Simulation summary

Q: What does RPBE-D3//r2SCAN+rVV10 give for SF6 adsorbed on amorphous SiO2 with 4.1 OH per nm² (coverage 0.69 per nm², intact) (remark: the same calculation in r2SCAN+rVV10 missed its lab check; one small patch, and a learned potential made the glass; the surface is metastable, as it has a lower form)?
A: The adsorption energy, defined as E(adsorbate/surface) − E(surface) − E(free adsorbate) is -0.33 eV.

Task: estimate the optB88-vdW//r2SCAN+rVV10 result for the reaction HfCl4 → HfCl3* + Cl* at a full inhibitor layer of HCOOH (bound by HCOOH → CHO2* + ½ H2; 7.4 per nm²) on clean tungsten (110) surface (1.48 nm² surface unit cell) (remark: not checked against measurements; the inhibitors move aside, over an unknown barrier).
Answer: apparent activation energy relative to the separated reactants -0.36 eV, activation barrier from the adsorbed state 1.22 eV, ETS(inhibited) − ETS(uninhibited), each at its best site 2.08 eV and ΔEr for forming the adsorbed products from the non-interacting reactants -1.00 eV

Task: estimate the rev-vdW-DF2 result for an ordered monolayer of the alkyne C8H6 (Ge-H* + R-C≡CH → Ge-CH=CHR*, R = phenyl) on H:Ge(100)-(2×1) with one Ge–H bond per dimer atom (3.13 molecules per square nanometre, with 2 in the computational cell) (remark: not checked against measurements).
Answer: SAM formation energy per molecule vs the unfunctionalized surface and gas-phase precursor (negative if exothermic) -2.25 eV and grafting energy per unit area from the vapour onto the ungrafted surface (negative = favourable) -7.0 eV/nm²

Q: What does r2SCAN+rVV10 give for W5/Ag(111) (remark: this method missed its lab check; reactions weren't searched for, so a lower one may exist)?
A: The energy difference E(surface bonds broken) − E(lowest intact form) is -2.31 eV.

Q: What does transition-state theory on optB88-vdW//r2SCAN+rVV10 give for the reaction O-[C3H9Si]* + Hf(NMe2)4 → O-Hf(NMe2)3* + [C3H9Si]NMe2 (Hf(NMe2)4 = tetrakis(dimethylamido)hafnium) at a full inhibitor layer of chlorotrimethylsilane (bound by SiMe3Cl + H* → SiC3H9* + HCl; 2.5 per nm²), less one molecule per cell, on amorphous HfO2 with 6.7 OH per nm² (1.19 nm² cell, gas at 10 Pa) (remark: not checked against measurements; from a constrained structure, not a true saddle; one patch of a glass that a learned potential made; other bonds change too; with estimated vibrations)?
A: The lg(r_net / s⁻¹) per site, competing pathways excluded, T = 150 °C is -5.5, the lg(r_net / s⁻¹) per site, competing pathways excluded, T = 250 °C is -5.7 and the lg(r_net / s⁻¹) per site, competing pathways excluded, T = 350 °C is -6.0.

Q: What does scalar-relativistic MP2 give for an isolated neutral Mg–Cu atom pair (ΔE = E_pair − ΣE_atom, lowest electronic state identified) (remark: not checked against measurements)?
A: The energy relative to the separated atoms at R = 1.6 Å is 3.733 eV, the energy relative to the separated atoms at R = 1.8 Å is 1.050 eV, the energy relative to the separated atoms at R = 2 Å is -0.220 eV and the energy relative to the separated atoms at R = 2.2 Å is -0.731 eV.

Q: What does r2SCAN+rVV10 give for a wurtzite Al0.67Sc0.33N (0001) film sandwiched between short-circuited NbO2-terminated SrNbO3(001) electrodes (8 cation planes thick, ordered alloy with zigzag chains of the rarer cation, cubic perovskite SrNbO3 strained to fit the film, abrupt single-domain model, polarity named as it started, at the interface that the polarization points toward) (remark: not checked against measurements; the film didn't stay uniform, so its phase and any polarization are only the starting ones)?
A: The surface density of contacts between the film's Sc and the electrode's Nb is 8.4 per nm², the shortest distance from a film scandium atom to an electrode niobium atom is 2.63 angstrom, the avg. contact length, film Sc to electrode Nb is 3.08 angstrom, the surface density of contacts between the film's Sc and the electrode's Sr is 1.2 per nm², the shortest distance from a film scandium atom to an electrode strontium atom is 3.94 angstrom and the avg. contact length, film Sc to electrode Sr is 3.94 angstrom.

Task: estimate the ωB97M-V//ωB97X-D3(BJ) result for dissociative electron attachment to gas-phase V(OH)3 forming OH⁻ and V(OH)2 (remark: not checked against measurements).
Answer: thermodynamic threshold (T = 0 K) 2.21 eV

Task: estimate the transition-state theory on rev-vdW-DF2//r2SCAN+rVV10 result for the reaction NH3(g) + CH3* → NH2* + CH4(g) (exchange with a surface group; the molecule's H atom bonds to the surface group's C atom, and the rest of the molecule stays on the surface) at a surface Ga atom on otherwise clean GaN(10-10), strained by +3.0% in its plane (a neighbouring N bears H, 1.40 nm² cell) (remark: not checked against measurements).
Answer: log10 of the gas-surface reaction rate in s⁻¹ per free site at a reactant gas pressure of 1 Torr and 700 °C 1.7, log10 of the gas-surface reaction rate in s⁻¹ per free site at a reactant gas pressure of 1 Torr and 900 °C 1.8, log10 of the gas-surface reaction rate in s⁻¹ per free site at a reactant gas pressure of 1 Torr and 1100 °C 2.0, common logarithm of the rate constant in s⁻¹ for the adsorbed reactant to cross the barrier at 700 °C 6.1, common logarithm of the rate constant in s⁻¹ for the adsorbed reactant to cross the barrier at 900 °C 7.4 and common logarithm of the rate constant in s⁻¹ for the adsorbed reactant to cross the barrier at 1100 °C 8.3

Task: estimate the binary-encounter-Bethe (BEB) theory on Hartree-Fock orbitals with an ωB97M-V threshold result for gaseous ClF (name: chlorine monofluoride) (remark: not checked against measurements).
Answer: total electron ionization cross section at 15 eV 0.335 Å², total electron ionization cross section at 20 eV 1.01 Å², total electron ionization cross section at 30 eV 2.28 Å², total electron ionization cross section at 50 eV 3.54 Å², total electron ionization cross section at 70 eV 3.95 Å² and total electron ionization cross section at 100 eV 4.02 Å²

Q: What does r2SCAN + T-matrix and Boltzmann transport give for P on the B site in BN [F-43m] (defects of charge +2 at 1×10²⁰ cm⁻³, 300 K, single-mode relaxation time approximation, no scattering by free electrons or holes) (remark: this method missed its lab check on dopants that give free carriers; the defect's scattering is probably a little low)?
A: The 50% accumulation frequency of the lattice thermal conductivity is 7.5 THz and the phonon MFP at 50% thermal conductivity accumulation is 380 nm.

Task: estimate the HSE06 on r2SCAN geometries result for a Ga atom (bonded to 4 O; 2.37 Å from the defect) at interstitial H (charge +1; as a hydroxyl; nearest metals Ga at 2.4 Å, Ga at 2.6 Å, In at 2.7 Å, In at 2.8 Å and In at 2.8 Å) in a-InGaZnO4 (remark: such values missed their lab check; a learned potential made the glass).
Answer: NQCC C_Q for Ga-71 -31.8 MHz

Q: What does r2SCAN+rVV10 give for an isolated slab with 8 metal-atom layers built from bulk P21/c ZrO2 in the (-101) orientation (surface loading of 2 H2O for every 35 Å² of each face) (remark: not checked against measurements)?
A: The tensile surface stress along the 5.23 Å in-plane lattice vector (compression negative) is 0.65 N/m, the surface stress component perpendicular to the 5.23 Å axis (positive in tension) is 1.14 N/m and the absolute value of the shear surface stress τxy with x parallel to the 5.23 Å lattice vector is 0.01 N/m.

Q: What does HSE give for the H interstitial at Si3N4/polar GaN interfaces (0.9 Å deep in a-Si3N4 from interface 2 with the (000-1) N face of GaN, coordination 1 N (q = +1), 1 Si (q = -1)) (remark: one site in one model)?
A: The total spin magnetic moment (q = 0) is 1 μ_B, the length of the shortest bond formed by the H atom, with Si, charge state 0 is 1.494 angstrom, the q_IAO(H), charge state 0 is -0.19 e and the maximum on-site spin moment from Hirshfeld partitioning, on N, charge state 0 is 0.73 μ_B.

Task: estimate the rev-vdW-DF2//r2SCAN+rVV10 result for the reaction Mo(NMe2)3* + H2 → MoH(NMe2)2* + HNMe2 on O-Mo(NMe2)3* on amorphous Al2O3 (7.2 OH nm⁻²) formed from Mo(NMe2)4 and O-H* by HNMe2 elimination (1.11 nm² surface unit cell) (remark: not checked against measurements; a spin crossing wasn't calculated; a structure isn't fully relaxed; its electronic state is in doubt; one patch of a glass that a learned potential made; the path was followed in a higher electronic state; the precursor's own reaction is doubtful; the slab has a lower form).
Answer: activation barrier from the adsorbed state 0.57 eV

Q: What does ωB97M-V/C-PCM//B3LYP-D4 give for the oxidation by aqueous H2O2 of the Si-Si bond at a (100)-like SiHF-Si edge site of the H-terminated Si10 cage model of silicon (3 additional explicit water molecules, 1 M etchant, stepwise oxidation) (remark: this method missed its lab check)?
A: The Gibbs energy change ΔG for forming the prereaction complex from the separated reactants at 25 °C is 25.5 kJ/mol, the Gibbs free energy change for forming the intermediate adduct from the separated reactants at 25 °C is 52.1 kJ/mol, the Gibbs free energy of TS2 (Si–O bond formation, Si–Si and O–O bond cleavage, 2 H transfers) relative to the separated reactants at 25 °C is 98.4 kJ/mol and the Gibbs energy ΔG of the post-reactive complex relative to the reactants at infinite separation (25 °C) is -471.1 kJ/mol.

Task: estimate the r2SCAN+rVV10 result for SiH4/monolayer MoS2, freestanding (undissociated, 0.72 molecules/nm²) (remark: not checked against measurements).
Answer: adsorption energy, defined as E(adsorbate/surface) − E(surface) − E(free adsorbate) -0.18 eV

Q: What does r2SCAN+rVV10 give for polar orthorhombic (Pca21) HfO2 with Zr on 50% of the cation sites (fully relaxed, single Hf16Zr16O64 SQS)?
A: The effective coordination number of Zr is 6.8, the average bond length of Zr is 2.145 angstrom, the effective coordination number of Hf is 6.8, the average bond length of Hf is 2.134 angstrom, the effective coordination number of O is 3.4 and the average bond length of O is 2.138 angstrom.

Q: What does r²SCAN give for the F interstitial in Al2Cu [I4/mcm] (lowest-energy site, F coordinated by 2 Al, relative to gas-phase F2) (remark: not checked against measurements)?
A: The solution energy without ZPE correction is -3.17 eV and the solution energy E_sol including zero-point energy is -3.14 eV.

Task: estimate the HISS result for V_O + H near the interface of a-Al2O3 on bixbyite In2O3(001) (depth into In2O3 (bixbyite) from interface 1: 7.3 Å) (remark: one site in one model; the passivant doesn't stay bonded at the defect; its depth differs with its charge; not checked against measurements).
Answer: passivation reaction energy with respect to H2 molecules, with the Fermi level at midgap of bixbyite In2O3 (negative = exothermic) -1.59 eV

Q: What does LAK give for CaGa2Ni [Cmcm] (structure optimized with r2SCAN, axes chosen so that b > c > a)?
A: The G/A (ballistic) across (111) is 0.615 ×10¹⁵ S/m².

Q: What does r2SCAN with semicore states give for an O atom (bonded to 4 In at 2.10 to 2.47 Å) in a-InGaO (In:Ga = 3:1) (melt-quench model no. 1, without defects) (remark: such values missed their lab check; a learned potential made the glass)?
A: The oxygen-17 quadrupolar coupling C_Q is 0.93 MHz.

Q: What does r2SCAN-D4/SMD//B3LYP-D4 give for the breaking of the Si–N bond by an aqueous OH⁻ ion in a Si(OSiH3)(NH2)2-NHSiH3 cluster representing silicon oxynitride (explicit solvation by 3 further H2O, 1 mol dm⁻³ etchant, by an associative mechanism) (remark: this method missed its lab check; the change with temperature is unreliable; ωB97M-V's Si-N barriers are far below those from measured etch rates)?
A: The log10 of the pseudo-first-order Eyring rate constant per bond in s⁻¹ at 80 °C and 1 mol/L etchant is 3.6.

Task: estimate the DD-PBE0 on HSE06 geometries result for a monovacancy adjacent to a substitutional As atom in cubic diamond (C) (charge +1, spin 1, about D3d symmetry, nucleus: As with 6 C at 2.02 Å, part of the defect, 2.02 Å from the atom with the most spin).
Answer: arsenic-75 quadrupolar coupling constant CQ 57.2 MHz and local spin population from Voronoi analysis -0.011 electrons